First-principles data

DD-r2SCANH gives tetragonal Zn5CdTe6 (space group P-4m2, No. 115) a calculated smallest valence-to-conduction band gap at the same k-point of 2.323 eV.
hybrid DFT (HSE06) predicts that hexagonal Sr3BAsO3 (space group P6_3/mmc, No. 194) (lattice parameters set to Ca3BAsO3 values) has a calculated smallest valence-to-conduction band gap at the same k-point of 3.068 eV.
HSE12 predicts that TiSn3S7Se (space group R3m) has a calculated smallest valence-to-conduction band gap at the same k-point of 1.603 eV.
DFT (r2SCAN) gives stannite HgCu2GeS4 (-1.5% uniaxial deformation along [110]) a calculated smallest valence-to-conduction band gap at the same k-point of 0.356 eV. In experiments on unstrained HgCu2GeS4 (high-temperature orthorhombic, Pmn21), the band gap is 1.6 eV.
r2SCAN+SOC predicts that monoclinic ScSbTi4O11 (space group Cm, No. 8) has a calculated smallest valence-to-conduction band gap at the same k-point of 2.201 eV.
r2SCAN+D3(BJ)-ATM predicts that monoclinic Zr3S3Se2Te (space group Cm, No. 8) (+0.75% (001) biaxial strain) has a calculated smallest valence-to-conduction band gap at the same k-point of 0.554 eV.
RS-DDH predicts that orthorhombic SnCa2O4 (space group Pbam, No. 55) (under 6 GPa pressure) has a calculated smallest valence-to-conduction band gap at the same k-point of 5.718 eV. In the lab, SnCa2O4 (Pbam) at ambient pressure shows a band gap of 5.05 eV.
DD-r2SCANH gives tetragonal Zn2CdMg5O8 (space group P4/mmm, No. 123) (under 10 GPa pressure) a calculated smallest valence-to-conduction band gap at the same k-point of 5.920 eV.
DFT (PBEsol) predicts that tetragonal Ag5BrI4 (space group I4/mmm, No. 139) has a calculated smallest valence-to-conduction band gap at the same k-point of 1.977 eV.
CAM-B3LYP predicts that RbKF2 (space group R-3m) has a calculated smallest valence-to-conduction band gap at the same k-point of 10.93 eV.
MS-PBEl predicts that orthorhombic NbCu3S2Te2 (space group Cmm2, No. 35) (lattice parameters set to Cu3VS2Te2 values) has a calculated smallest valence-to-conduction band gap at the same k-point of 1.569 eV.
DFT (r2SCAN) gives Mg2CdZnO4 (space group P4mm) (-1.5% biaxial strain in the (001) plane) a calculated smallest valence-to-conduction band gap at the same k-point of 2.427 eV.
r2SCAN+rVV10 gives HgSiSbH (space group P3m1) a calculated smallest valence-to-conduction band gap at the same k-point of 2.120 eV.
DFT (r2SCAN) gives rhombohedral AlGa3BN5 (space group R3m, No. 160) a calculated smallest valence-to-conduction band gap at the same k-point of 2.886 eV.
B1WC gives triclinic CsBr3 (space group P-1, No. 2) a calculated smallest valence-to-conduction band gap at the same k-point of 2.762 eV.
hybrid DFT (HSE06) predicts that rhombohedral SnPbTe2 (space group R3m, No. 160) (ε = +2.4% along [1-100], all other strain components zero) has a calculated smallest valence-to-conduction band gap at the same k-point of 1.434 eV, an E_strain of 3.148 meV per atom and a uniaxial stress σ (positive in tension) of 1.179 GPa.